{"compound": "Ti at the Σ13 (510)[001] symmetric tilt grain boundary in bcc Mo", "system": "1.32 solute atoms per nm²", "method": "DFT-PBEsol", "remark": "the same calculation in r2SCAN missed its lab check", "segregation energy from its most stable site in bulk Mo (negative if bound) (most stable site) [eV]": -0.06}